We ran r²SCAN+rVV10 on the ligand transfer F* + HI → I* + HF, which hands I to the added Zr atom (originally bonded to 6 F) on β-ZrF4(100) bearing one additional ZrF4 unit (1.54 nm² slab cell) and found that its r(I-Zr) at the TS, bond formed is 3.12 Å, its r(H-F) at the TS, bond formed is 1.30 Å, its r(H-I) at the TS, bond broken is 1.78 Å, its r(F-Zr) at the TS, bond broken is 2.05 Å and its lower limit of the imaginary vibrational frequency at the transition state is 435 cm⁻¹.